Calculations on a neutral aluminum vacancy defect (site 1 of 2) in Al₂B₄N₅As [Cm] (cell size N_atoms = 24) with HSE06 yield a computed energy separation between the highest filled and lowest empty states of 0.000 eV.